Relaxed structures from a DFT study of interstitial C near the interface of nitrided SiO2 on the polar faces of 4H-SiC

They can include metastable forms and reference structures, such as a clean host or a free molecule. Learned potentials proposed many of the starting structures, and made any amorphous part.

A periodic cell (C84H3N13O62Si122, charge -1, net moment 1 μB), relaxed in r2SCAN:
284
Lattice="11.0972 0 0 -0.4268 11.089 0 -0.4669 -0.38 26.8402" pbc="T T T"
C 7.984 0.704 0.542
C 2.024 2.051 0.706
C 3.287 7.285 0.702
C 0.207 7.942 0.69
C 10.135 2.924 0.772
C 6.338 6.516 0.751
N 5.005 1.375 0.925
N 4.173 4.278 0.946
C 1.204 5.053 0.862
N 8.372 8.795 0.866
N 5.403 9.563 0.868
N 2.45 10.243 0.94
N 10.546 10.962 0.888
N 7.09 3.608 0.951
N 9.25 5.825 0.975
Si 9.732 1.129 1.307
Si 5.028 7.85 1.298
Si 1.992 8.545 1.338
Si 10.041 9.284 1.295
Si 7.104 10.008 1.258
Si 1.575 0.316 1.36
Si 6.681 1.91 1.359
Si 3.753 2.585 1.363
Si 0.759 3.323 1.423
Si 8.784 4.132 1.412
Si 5.825 4.771 1.42
Si 2.933 5.507 1.427
Si 8.052 7.078 1.399
Si 4.14 10.756 1.369
Si -0.17 6.244 1.471
C 1.576 0.369 3.248
C 9.686 1.126 3.206
C 6.714 1.867 3.248
C 8.854 4.085 3.249
C 4.991 7.774 3.211
C 1.989 8.492 3.233
C 10.122 9.23 3.208
C 7.126 10.033 3.183
C 3.706 2.584 3.255
C 0.745 3.322 3.288
C 5.801 4.819 3.263
C 2.864 5.562 3.29
C -0.13 6.282 3.322
C 7.984 7.055 3.25
C 4.141 10.733 3.253
Si 8.836 10.48 3.842
Si 6.278 0.152 3.88
Si 3.282 0.868 3.889
Si 0.297 1.595 3.881
Si 8.418 2.365 3.898
Si 5.424 3.098 3.901
Si 2.449 3.824 3.909
Si 10.535 4.547 3.91
Si 7.479 5.295 3.916
Si 4.569 6.063 3.912
Si 1.574 6.779 3.908
Si 9.666 7.525 3.9
Si 6.704 8.293 3.876
Si 3.707 9.006 3.869
Si 0.715 9.731 3.871
C 7.609 4.583 5.621
C 7.139 5.929 5.673
C 6.252 0.192 5.783
C 3.277 0.866 5.787
C 0.313 1.585 5.78
C 8.472 2.189 5.792
C 5.378 3.092 5.787
C 2.441 3.826 5.797
C 10.578 4.533 5.801
C 4.463 6.089 5.792
C 1.534 6.792 5.8
C 9.669 7.533 5.798
C 6.638 8.442 5.78
C 3.687 9.015 5.776
C 0.721 9.731 5.774
C 8.848 10.434 5.756
Si 1.585 0.357 6.396
Si 9.727 1.025 6.4
Si 6.708 1.895 6.401
Si 3.708 2.59 6.408
Si 0.755 3.313 6.406
Si 5.77 4.858 6.389
Si 2.814 5.569 6.413
Si -0.168 6.285 6.408
Si 4.976 7.799 6.404
Si 1.993 8.507 6.415
Si 10.124 9.237 6.409
Si 7.106 10.084 6.408
Si 4.135 10.738 6.405
Si 8.959 3.861 6.454
Si 7.93 7.277 6.471
C 1.592 0.362 8.286
C 9.708 1.09 8.291
C 6.712 1.875 8.305
C 3.733 2.604 8.294
C 0.745 3.327 8.299
C 8.857 4.07 8.31
C 5.858 4.836 8.29
C 2.867 5.562 8.3
C -0.135 6.304 8.291
C 7.989 7.084 8.348
C 4.99 7.787 8.308
C 2.004 8.511 8.323
C 10.126 9.26 8.315
C 7.13 10.02 8.315
C 4.142 10.733 8.312
Si -0.104 -0.112 8.946
Si 7.993 0.644 8.94
Si 5.005 1.374 8.933
Si 2.043 2.076 8.893
Si 10.114 2.822 8.893
Si 7.137 3.603 8.916
Si 4.15 4.333 8.934
Si 1.161 5.09 8.894
Si 9.269 5.809 8.921
Si 6.274 6.559 8.93
Si 5.424 9.504 8.942
Si 3.288 7.28 8.95
Si 0.293 8.018 8.951
Si 8.419 8.8 8.964
Si 2.436 10.234 8.952
C 10.098 2.831 10.741
C 7.995 0.645 10.845
C 5 1.371 10.837
C 2.051 2.069 10.76
C 7.142 3.606 10.827
C 1.166 5.106 10.761
C 9.272 5.806 10.836
C 6.278 6.553 10.839
C -0.099 -0.097 10.856
C 4.153 4.334 10.854
C 3.283 7.274 10.867
C 0.283 8.019 10.869
C 8.421 8.796 10.857
C 5.42 9.491 10.852
C 2.43 10.231 10.873
Si 0.741 3.335 11.166
Si 6.705 1.884 11.443
Si 8.869 4.068 11.438
Si 7.992 7.055 11.438
Si 1.598 0.396 11.509
Si 9.717 1.144 11.451
Si 3.713 2.605 11.462
Si 5.871 4.83 11.474
Si 2.849 5.544 11.488
Si -0.12 6.278 11.49
Si 4.99 7.757 11.492
Si 1.989 8.498 11.491
Si 10.126 9.285 11.49
Si 7.123 10.011 11.465
Si 4.146 10.732 11.465
C 0.743 3.331 12.892
C 6.689 1.891 13.319
C 8.003 7.064 13.31
C 9.733 1.174 13.354
C 3.696 2.617 13.38
C 8.906 4.055 13.366
C 5.909 4.838 13.398
C 2.831 5.508 13.435
C 4.973 7.729 13.422
C 1.973 8.49 13.383
C 10.119 9.317 13.403
C 7.114 10.016 13.356
C 4.142 10.718 13.362
C 1.599 0.421 13.508
C -0.124 6.256 13.454
Si 0.366 1.842 13.915
Si 8.412 2.364 13.935
Si 2.221 3.742 13.902
Si -0.369 4.387 13.911
Si 7.667 5.336 13.93
Si 3.69 8.989 13.937
Si 6.26 0.167 13.954
Si 3.34 0.894 14.015
Si 5.429 3.135 13.993
Si 9.681 7.587 13.965
Si 6.703 8.269 13.979
Si 8.81 10.558 13.96
Si 4.558 5.97 14.058
Si 1.572 6.736 14.088
Si 0.725 9.749 14.082
C 0.742 3.307 15.213
H 6.715 8.259 15.461
O 3.643 0.976 15.645
O 8.392 2.198 15.579
O 7.954 5.458 15.55
O 3.495 8.947 15.565
O 8.558 10.742 15.599
N 6.305 0.416 15.702
O 4.557 5.69 15.705
N 9.511 7.78 15.682
N 5.381 3.111 15.76
N 0.744 9.435 15.836
N 1.637 6.801 15.874
Si 7.926 0.76 16.203
Si 5.063 1.473 16.301
H 0.726 3.283 16.302
Si 2.141 8.442 16.303
Si 8.989 6.326 16.44
Si 5.014 4.502 16.736
O 10.36 5.451 16.719
Si -0.616 8.78 16.709
Si 0.615 6.263 17.188
O 6.125 5.175 17.723
O 0.035 7.691 17.739
O 7.92 0.875 17.784
O 3.916 3.938 17.837
O 8.227 6.779 17.764
O 2.6 8.426 17.833
O 9.759 9.693 17.838
O 4.912 1.525 17.92
Si 6.877 6.352 18.53
O 1.165 5.66 18.615
O 5.956 7.678 18.695
O 0.287 0.654 18.828
Si 4.001 2.598 18.759
O 2.519 1.994 18.976
Si 10.013 10.476 19.223
Si 7.624 0.39 19.286
O 6.032 10.342 19.333
Si 2.472 8.857 19.369
O 2.08 10.426 19.383
Si 1.725 0.744 19.576
Si 5.54 8.838 19.75
O 9.008 -0.232 19.799
O 7.435 5.812 19.941
Si 0.684 6.378 20.032
O 3.951 8.78 20.006
O 7.409 1.741 20.143
O 10.141 6.219 20.116
O 1.435 7.839 20.102
O 4.632 2.818 20.221
O -0.375 9.81 20.559
Si 8.806 5.524 20.757
O 8.927 3.895 20.869
O 6.235 8.442 21.145
O 1.411 0.868 21.175
Si 7.919 2.711 21.349
O 1.187 5.65 21.393
Si 5.128 2.618 21.745
Si 0.207 10.672 21.832
O 6.549 3.387 21.911
O 5.441 1.073 22.146
O 8.575 6.146 22.219
O 7.593 10.424 22.154
O 8.656 1.832 22.495
Si 6.607 9.203 22.508
O 3.978 3.117 22.745
O 10.52 0.035 22.774
O 1.265 9.901 22.787
Si 8.965 0.323 23.007
Si 1.284 5.78 23
O 5.306 9.809 23.241
O 2.331 6.926 23.441
Si 5.28 0.239 23.528
O 1.83 4.371 23.543
Si 7.731 6.609 23.498
O 7.34 8.164 23.456
O 6.399 5.702 23.654
O -0.11 6.122 23.728
O 3.716 0.227 23.846
Si 3.181 3.658 24.037
Si 2.038 10.356 24.149
O 8.61 -0.002 24.567
O 4.586 7.317 24.643
O 6.138 0.868 24.767
O 4.201 4.679 24.764
Si 5.294 5.866 24.817
O 8.635 6.53 24.811
Si 2.993 7.523 24.784
O 2.581 9.061 24.918
O 1.504 0.127 25.11
O 2.648 2.523 25.055
Si 10.124 6.04 25.102
O -0.049 2.151 25.178
O 8.273 2.357 25.323
O 9.981 4.453 25.435
Si 7.597 0.862 25.52
Si 1.421 1.646 25.677
Si 9.738 2.895 25.807
O 2.548 6.703 26.115
O -0.281 7.135 26.115
O 6.12 5.889 26.192
H 0.779 4.678 26.612

A periodic cell (C84H3N13O62Si122), relaxed in r2SCAN:
284
Lattice="11.0972 0 0 -0.4268 11.089 0 -0.4669 -0.38 26.8402" pbc="T T T"
C 8.007 0.699 0.506
C 2.05 2.052 0.706
C 3.314 7.28 0.69
C 0.245 7.936 0.669
C 10.149 2.938 0.764
C 6.363 6.518 0.755
N 10.609 10.934 0.812
N 5.031 1.376 0.919
N 7.11 3.616 0.945
C 1.236 5.049 0.855
N 8.402 8.794 0.871
N 5.433 9.562 0.863
N 2.497 10.238 0.935
N 4.213 4.281 0.97
N 9.276 5.844 0.969
Si 9.787 1.093 1.211
Si 7.13 10.013 1.24
Si 1.616 0.306 1.336
Si 6.707 1.907 1.33
Si 5.05 7.852 1.281
Si 2.027 8.543 1.326
Si 10.087 9.275 1.262
Si 3.78 2.584 1.361
Si 0.778 3.324 1.413
Si 8.792 4.161 1.384
Si 5.859 4.778 1.433
Si 2.962 5.508 1.421
Si 8.072 7.089 1.39
Si 4.175 10.756 1.365
Si -0.133 6.246 1.454
C 9.766 1.054 3.067
C 1.616 0.36 3.23
C 6.777 1.876 3.226
C 8.841 4.135 3.248
C 5.01 7.774 3.199
C 2.023 8.49 3.225
C 10.163 9.217 3.181
C 7.15 10.037 3.179
C 3.741 2.588 3.26
C 0.753 3.321 3.286
C 5.865 4.832 3.305
C 2.893 5.556 3.291
C -0.1 6.276 3.307
C 7.995 7.075 3.263
C 4.187 10.742 3.258
Si 8.572 2.345 3.669
Si 0.324 1.577 3.85
Si 8.873 10.455 3.805
Si 6.328 0.176 3.889
Si 3.316 0.864 3.885
Si 5.464 3.089 3.906
Si 2.461 3.82 3.909
Si 10.546 4.55 3.916
Si 7.557 5.357 3.908
Si 4.587 6.065 3.904
Si 1.604 6.781 3.901
Si 9.711 7.528 3.89
Si 6.711 8.314 3.854
Si 3.735 9.013 3.864
Si 0.749 9.726 3.86
C 8.894 2.051 5.39
C 8.876 10.325 5.727
C 6.303 0.19 5.812
C 3.313 0.868 5.787
C 0.361 1.548 5.757
C 5.371 3.128 5.805
C 2.402 3.832 5.795
C 10.503 4.569 5.801
C 7.48 5.496 5.786
C 4.549 6.081 5.794
C 1.582 6.786 5.795
C 9.697 7.5 5.783
C 6.668 8.341 5.765
C 3.716 9.015 5.776
C 0.745 9.713 5.767
C 8.011 2.758 6.117
Si 1.623 0.337 6.397
Si 9.813 0.873 6.356
Si 3.678 2.609 6.417
Si 0.685 3.309 6.395
Si 8.745 4.354 6.443
Si 5.821 4.865 6.423
Si 2.854 5.559 6.415
Si -0.127 6.291 6.408
Si 7.954 7.146 6.416
Si 4.986 7.797 6.417
Si 2.017 8.504 6.42
Si 10.152 9.182 6.408
Si 7.136 10.02 6.409
Si 4.155 10.733 6.423
Si 6.525 1.881 6.602
C 9.657 1.092 8.232
C 1.573 0.357 8.282
C 3.699 2.604 8.304
C 0.705 3.331 8.279
C 8.794 4.136 8.309
C 5.825 4.834 8.317
C 2.857 5.56 8.297
C -0.146 6.31 8.291
C 7.966 7.072 8.318
C 4.978 7.784 8.314
C 1.996 8.507 8.323
C 10.115 9.25 8.309
C 7.113 10.002 8.308
C 4.12 10.728 8.327
C 6.62 1.857 8.44
Si 10.058 2.843 8.833
Si -0.133 -0.111 8.933
Si 7.955 0.629 8.948
Si 2.002 2.079 8.892
Si 1.141 5.091 8.891
Si 4.931 1.358 9.01
Si 7.096 3.611 8.97
Si 4.12 4.329 8.957
Si 9.253 5.839 8.959
Si 6.257 6.56 8.951
Si 3.274 7.277 8.961
Si 0.285 8.019 8.96
Si 8.4 8.786 8.951
Si 5.404 9.499 8.957
Si 2.413 10.228 8.965
C 10.054 2.837 10.698
C -0.132 -0.093 10.841
C 7.966 0.638 10.845
C 2.014 2.071 10.756
C 1.142 5.106 10.756
C 8.396 8.788 10.846
C 4.945 1.365 10.887
C 7.111 3.609 10.856
C 4.124 4.33 10.869
C 9.252 5.816 10.854
C 6.256 6.552 10.85
C 3.261 7.272 10.871
C 0.263 8.02 10.87
C 5.393 9.491 10.861
C 2.401 10.228 10.879
Si 0.699 3.335 11.155
Si 9.686 1.15 11.441
Si 8.843 4.07 11.445
Si 1.567 0.397 11.511
Si 6.67 1.877 11.458
Si 3.668 2.606 11.49
Si 5.84 4.831 11.498
Si 2.822 5.543 11.5
Si -0.138 6.281 11.502
Si 7.969 7.058 11.454
Si 4.966 7.756 11.506
Si 1.966 8.496 11.502
Si 10.101 9.285 11.486
Si 7.099 10.005 11.471
Si 4.112 10.724 11.492
C 0.706 3.332 12.883
C 9.704 1.177 13.342
C 6.661 1.888 13.327
C 7.977 7.065 13.319
C 3.66 2.619 13.396
C 8.88 4.055 13.366
C 5.881 4.839 13.411
C 2.802 5.508 13.441
C 4.948 7.727 13.43
C 1.949 8.49 13.387
C 10.094 9.318 13.397
C 7.09 10.014 13.358
C 4.114 10.713 13.379
C 1.57 0.421 13.506
C -0.147 6.258 13.457
Si 0.334 1.844 13.91
Si 8.385 2.364 13.937
Si 2.184 3.742 13.904
Si -0.398 4.387 13.914
Si 7.642 5.336 13.939
Si 3.665 8.986 13.95
Si 6.235 0.164 13.966
Si 3.311 0.893 14.029
Si 5.4 3.134 14.007
Si 9.657 7.589 13.97
Si 6.677 8.269 13.99
Si 8.786 10.559 13.956
Si 4.53 5.969 14.072
Si 1.548 6.738 14.098
Si 0.699 9.749 14.085
C 0.708 3.305 15.206
H 6.689 8.262 15.472
O 8.373 2.197 15.578
O 7.94 5.455 15.553
O 3.473 8.946 15.573
O 8.541 10.745 15.593
N 6.286 0.414 15.71
O 3.621 0.975 15.655
O 4.534 5.689 15.714
N 9.49 7.782 15.683
N 5.361 3.11 15.767
N 0.72 9.436 15.835
N 1.619 6.804 15.876
Si 7.91 0.759 16.207
Si 5.043 1.471 16.312
H 0.693 3.28 16.295
Si 2.118 8.446 16.312
Si 8.977 6.323 16.444
Si 4.999 4.504 16.747
O 10.35 5.449 16.713
Si -0.638 8.782 16.714
Si 0.601 6.263 17.191
O 6.118 5.172 17.725
O 0.017 7.691 17.739
O 7.91 0.87 17.786
O 3.902 3.942 17.844
O 8.222 6.772 17.77
O 2.578 8.435 17.838
O 9.738 9.694 17.839
O 4.899 1.526 17.929
Si 6.872 6.346 18.538
O 1.162 5.662 18.611
O 5.955 7.673 18.698
O 0.296 0.644 18.819
Si 3.993 2.604 18.769
O 2.514 2.001 18.993
Si 10.011 10.477 19.223
Si 7.622 0.391 19.292
O 6.039 10.336 19.343
Si 2.47 8.86 19.378
O 2.091 10.431 19.404
Si 1.725 0.744 19.584
O 9.015 -0.21 19.806
Si 5.539 8.832 19.754
O 7.437 5.805 19.946
Si 0.689 6.376 20.032
O 3.951 8.772 20.006
O 7.402 1.745 20.142
O 10.148 6.216 20.122
O 1.433 7.838 20.108
O 4.637 2.836 20.223
O -0.376 9.804 20.555
Si 8.811 5.522 20.757
O 8.935 3.894 20.871
O 1.4 0.868 21.18
O 6.228 8.429 21.152
Si 7.926 2.711 21.346
O 1.21 5.641 21.384
Si 5.138 2.622 21.741
Si 0.209 10.662 21.829
O 6.559 3.384 21.921
O 5.438 1.071 22.13
O 7.592 10.416 22.144
O 8.584 6.147 22.22
O 8.667 1.825 22.486
Si 6.606 9.198 22.506
O 10.525 0.016 22.779
O 3.994 3.119 22.752
O 1.271 9.894 22.785
Si 8.971 0.313 22.988
Si 1.311 5.778 22.988
O 5.311 9.811 23.246
O 2.367 6.916 23.434
Si 5.281 0.242 23.513
Si 7.744 6.614 23.497
O 7.34 8.165 23.463
O 1.843 4.371 23.552
O 6.419 5.698 23.668
O -0.085 6.133 23.71
O 3.72 0.228 23.845
Si 3.199 3.661 24.038
Si 2.047 10.351 24.142
O 8.614 -0.002 24.552
O 6.14 0.887 24.748
O 4.61 7.317 24.678
O 4.215 4.68 24.778
Si 5.313 5.86 24.825
O 8.659 6.544 24.809
Si 3.013 7.521 24.779
O 2.592 9.056 24.915
O 1.522 0.124 25.115
O 2.67 2.529 25.065
Si 10.149 6.051 25.078
O -0.031 2.152 25.186
O 8.289 2.364 25.317
O 10.004 4.465 25.427
Si 7.601 0.869 25.485
Si 1.444 1.646 25.67
Si 9.756 2.909 25.788
O 2.557 6.698 26.112
O -0.243 7.132 26.101
O 6.145 5.866 26.204
H 0.813 4.675 26.604

A periodic cell (C84H3N13O62Si122), relaxed in r2SCAN:
284
Lattice="11.0972 0 0 -0.4268 11.089 0 -0.4669 -0.38 26.8402" pbc="T T T"
C 8.002 0.726 0.518
C 2.047 2.077 0.71
C 6.359 6.541 0.749
C 3.307 7.304 0.687
C 0.24 7.976 0.658
C 10.149 2.961 0.757
N 5.025 1.399 0.918
N 7.104 3.64 0.923
C 1.231 5.076 0.851
N 9.281 5.9 0.915
N 8.394 8.829 0.866
N 5.424 9.587 0.863
N 2.48 10.271 0.937
N 10.583 10.982 0.852
N 4.207 4.303 0.97
Si 7.12 10.039 1.244
Si 9.762 1.137 1.253
Si 6.702 1.933 1.325
Si 8.794 4.213 1.326
Si 5.044 7.873 1.277
Si 2.019 8.573 1.319
Si 10.076 9.31 1.266
Si 1.603 0.34 1.352
Si 3.779 2.607 1.366
Si 0.776 3.349 1.412
Si 5.856 4.797 1.427
Si 2.958 5.531 1.421
Si -0.135 6.286 1.434
Si 8.071 7.122 1.373
Si 4.163 10.781 1.362
C 9.722 1.11 3.146
C 1.597 0.391 3.246
C 6.774 1.895 3.223
C 8.859 4.211 3.153
C 5.005 7.788 3.195
C 2.016 8.514 3.218
C 10.152 9.249 3.183
C 7.14 10.054 3.182
C 3.745 2.606 3.268
C 0.754 3.34 3.285
C 5.868 4.843 3.299
C 2.892 5.573 3.29
C -0.097 6.315 3.287
C 7.995 7.101 3.251
C 4.171 10.76 3.252
Si 8.544 2.455 3.664
Si 6.707 8.325 3.849
Si 8.857 10.478 3.821
Si 6.31 0.183 3.881
Si 3.304 0.883 3.89
Si 0.299 1.607 3.876
Si 5.478 3.099 3.912
Si 2.465 3.834 3.909
Si 10.558 4.59 3.883
Si 7.566 5.377 3.881
Si 4.59 6.074 3.901
Si 1.606 6.804 3.894
Si 9.708 7.552 3.885
Si 3.728 9.026 3.858
Si 0.74 9.747 3.861
C 8.665 2.847 5.39
C 8.867 10.322 5.728
C 6.242 0.122 5.795
C 3.288 0.875 5.791
C 0.272 1.567 5.777
C 5.452 3.094 5.82
C 2.428 3.825 5.796
C 10.574 4.621 5.777
C 7.501 5.467 5.774
C 4.564 6.063 5.791
C 1.598 6.799 5.789
C 9.7 7.504 5.779
C 6.67 8.317 5.761
C 3.705 9 5.772
C 0.739 9.723 5.768
C 8.275 1.812 6.155
Si 1.584 0.356 6.399
Si 9.756 0.855 6.44
Si 3.714 2.604 6.421
Si 0.695 3.32 6.394
Si 8.81 4.338 6.362
Si 5.847 4.847 6.422
Si 2.864 5.558 6.411
Si -0.104 6.318 6.404
Si 7.96 7.125 6.411
Si 4.985 7.784 6.413
Si 2.013 8.509 6.42
Si 10.149 9.185 6.405
Si 7.121 9.997 6.402
Si 4.114 10.713 6.42
Si 6.546 1.785 6.611
C 8.789 4.087 8.234
C 1.574 0.352 8.287
C 9.689 1.057 8.313
C 3.706 2.597 8.306
C 0.709 3.327 8.278
C 5.83 4.826 8.314
C 2.861 5.555 8.294
C -0.144 6.3 8.286
C 7.968 7.056 8.31
C 4.979 7.775 8.311
C 1.994 8.5 8.324
C 10.118 9.24 8.31
C 7.114 9.993 8.305
C 4.116 10.719 8.327
C 6.62 1.839 8.448
Si 10.066 2.826 8.835
Si 2.006 2.072 8.892
Si 7.098 3.593 8.949
Si 1.145 5.083 8.888
Si 9.249 5.805 8.927
Si 6.259 6.549 8.947
Si 8.404 8.772 8.948
Si 7.962 0.613 8.971
Si 4.93 1.349 9.015
Si 4.124 4.323 8.955
Si 3.275 7.271 8.959
Si 0.284 8.006 8.961
Si 5.404 9.491 8.955
Si 2.413 10.22 8.967
Si -0.54 10.955 8.965
C 10.057 2.829 10.7
C 2.018 2.061 10.757
C 7.118 3.595 10.843
C 1.146 5.095 10.753
C 9.252 5.793 10.832
C 6.258 6.541 10.845
C 8.4 8.775 10.845
C -0.121 -0.111 10.863
C 7.968 0.622 10.859
C 4.946 1.353 10.891
C 4.128 4.319 10.867
C 3.263 7.262 10.87
C 0.264 8.006 10.871
C 5.396 9.48 10.86
C 2.404 10.217 10.882
Si 0.703 3.326 11.155
Si 9.691 1.137 11.445
Si 8.845 4.057 11.442
Si 7.973 7.042 11.444
Si 1.574 0.386 11.521
Si 6.673 1.866 11.459
Si 3.671 2.596 11.491
Si 5.846 4.819 11.49
Si 2.825 5.532 11.497
Si -0.138 6.265 11.494
Si 4.969 7.745 11.503
Si 1.968 8.485 11.502
Si 10.104 9.269 11.494
Si 7.102 9.989 11.476
Si 4.115 10.712 11.495
C 0.709 3.32 12.883
C 9.708 1.166 13.345
C 6.664 1.878 13.328
C 7.982 7.05 13.311
C 3.663 2.609 13.397
C 8.882 4.044 13.363
C 5.885 4.827 13.405
C 2.805 5.497 13.438
C 4.951 7.715 13.426
C 1.951 8.478 13.387
C 10.097 9.304 13.402
C 7.093 9.999 13.363
C 4.118 10.701 13.382
C 1.575 0.411 13.513
C -0.147 6.245 13.451
Si 0.338 1.833 13.913
Si 8.388 2.353 13.937
Si 2.187 3.732 13.904
Si -0.396 4.376 13.911
Si 7.645 5.324 13.935
Si 3.668 8.973 13.95
Si 6.238 0.152 13.967
Si 3.316 0.882 14.033
Si 5.403 3.124 14.006
Si 9.66 7.575 13.97
Si 6.682 8.253 13.988
Si 8.789 10.547 13.96
Si 4.533 5.957 14.066
Si 1.549 6.726 14.095
Si 0.702 9.737 14.088
C 0.711 3.297 15.207
H 6.694 8.238 15.469
O 8.377 2.189 15.578
O 7.94 5.445 15.551
O 3.476 8.93 15.573
O 8.545 10.736 15.596
N 6.29 0.406 15.711
O 3.627 0.966 15.658
O 4.536 5.679 15.709
N 9.493 7.769 15.683
N 5.365 3.102 15.767
N 0.723 9.423 15.837
N 1.618 6.789 15.874
Si 7.914 0.752 16.209
Si 5.049 1.464 16.314
H 0.696 3.273 16.296
Si 2.12 8.43 16.311
Si 8.976 6.312 16.444
Si 5 4.496 16.744
O 10.347 5.437 16.716
Si -0.636 8.769 16.715
Si 0.6 6.25 17.191
O 6.114 5.169 17.726
O 0.018 7.678 17.739
O 7.914 0.867 17.787
O 3.901 3.935 17.84
O 8.217 6.767 17.767
O 2.582 8.417 17.837
O 9.744 9.684 17.841
O 4.904 1.522 17.93
Si 6.868 6.344 18.537
O 1.161 5.652 18.612
O 5.952 7.672 18.7
O 0.287 0.642 18.824
Si 3.991 2.598 18.766
O 2.512 1.992 18.982
Si 10.009 10.469 19.226
Si 7.62 0.385 19.291
O 6.031 10.336 19.339
Si 2.467 8.852 19.374
O 2.081 10.422 19.388
Si 1.722 0.738 19.577
O 9.008 -0.229 19.805
Si 5.535 8.833 19.753
O 7.433 5.805 19.945
Si 0.686 6.371 20.03
O 3.946 8.772 20.007
O 7.405 1.739 20.143
O 10.145 6.213 20.118
O 1.43 7.833 20.105
O 4.629 2.83 20.222
O -0.376 9.802 20.561
Si 8.808 5.52 20.755
O 8.933 3.893 20.868
O 1.408 0.863 21.176
O 6.225 8.437 21.153
Si 7.923 2.71 21.344
O 1.205 5.64 21.386
Si 5.134 2.625 21.74
Si 0.211 10.665 21.831
O 6.556 3.387 21.914
O 5.436 1.076 22.137
O 7.593 10.422 22.15
O 8.582 6.147 22.217
O 8.662 1.83 22.489
Si 6.605 9.204 22.507
O 3.991 3.128 22.75
O 10.526 0.027 22.778
O 1.269 9.902 22.794
Si 8.972 0.32 22.992
Si 1.306 5.784 22.989
O 5.312 9.816 23.251
O 2.363 6.924 23.431
Si 5.283 0.248 23.52
Si 7.742 6.616 23.493
O 7.341 8.168 23.459
O 1.839 4.379 23.557
O 6.415 5.703 23.663
O -0.088 6.145 23.711
O 3.722 0.232 23.854
Si 3.198 3.67 24.038
Si 2.046 10.359 24.15
O 8.618 0.006 24.558
O 4.606 7.326 24.67
O 6.145 0.892 24.754
O 4.214 4.689 24.776
Si 5.31 5.87 24.82
O 8.654 6.546 24.805
Si 3.009 7.528 24.776
O 2.588 9.061 24.922
O 1.524 0.132 25.125
O 2.675 2.535 25.066
Si 10.146 6.064 25.08
O -0.023 2.16 25.176
O 8.295 2.375 25.312
O 10.012 4.473 25.422
Si 7.607 0.881 25.489
Si 1.448 1.656 25.673
Si 9.765 2.915 25.779
O 2.557 6.705 26.11
O -0.249 7.163 26.09
O 6.14 5.882 26.199
H 0.816 4.692 26.601
